Calculated properties

Crystal, Space group, System, Theory, Remark, Result
surface reaction cyclo[C(CH₃)(SiI₃)CHCHCHCH]* -> cyclo[C(CH₃)(SiI₂)CHCHCHCH]* + I* on Si-terminated ZrSi₂(021) (cell setting with c < a < b), -, -, r2SCAN+rVV10//rev-vdW-DF2, not checked against measurements, reaction energy for separately adsorbed reactants and products -1.45 eV
N at the Σ5 (310)[001] symmetric tilt grain boundary in bcc W, -, 1.26 solute atoms per nm², r²SCAN, this method missed its lab check, "minimum segregation energy over all sites, relative to the most stable bulk W site (negative if bound) -2.39 eV"
m-HfO₂, -, "Zr_Hf–Sn_Hf center, charge -1, spin 1/2, about C1 symmetry, nucleus: O with 1 Zr at 2.02 Å, 1 Hf at 2.10 Å and 1 Sn at 2.10 Å, 2.1 Å from the atom with the most spin", r2SCAN on HSE06 geometries, this charge is never the stable one, ¹⁷O quadrupolar coupling constant CQ -2.64 MHz; N↑ − N↓ in the atom's Voronoi cell 0.064 electrons
MgO, Fm3̄m, "Ti_Mg–Sc_Mg center, charge +1, spin 1, about C2v symmetry, nucleus: Ti with 6 O at 2.13 to 2.16 Å, part of the defect and with the most spin", PBEsol on HSE06 geometries, -, N↑ − N↓ in the atom's Voronoi cell 1.406 electrons